According to PET-MAD-S 1.6 (machine-learned potential), WTaGeSi3 (#38) has a formation enthalpy of -0.22 eV/atom.
According to PBEsol+D3, Mg2CdTeO6 (#146) has a formation enthalpy of -1.93 eV/atom.
According to PET-OMat-S (machine-learned potential), Ti2Au (#139) has a formation enthalpy of -0.37 eV/atom.
According to rev-vdW-DF2, BaHfS3 (C2/m) has a formation enthalpy of -2.07 eV/atom.
At the HSE level, Sc2N (#164) shows a formation enthalpy of -1.33 eV/atom.
At the r2SCAN+D3(BJ) level, Ti2Zn (#194) (remark: doubtful: a missing or small moment may come from starting with too little spin, or none) shows a formation enthalpy of -0.12 eV/atom.
According to PET-OMAD-S (machine-learned potential), Zn6SSe2Te3 (#156) has a formation enthalpy of -0.52 eV/atom.
At the GGA-PBEsol level, CsZnSb (F-43m) shows a formation enthalpy of 0.09 eV/atom.